Crystal  Space group  Method  Result
AgZnNiF6  C2/c  r²SCAN+U  magnetisation 0.10 T
SrMgPtGa2  Imm2  r²SCAN  volume 21.4 Å³ per atom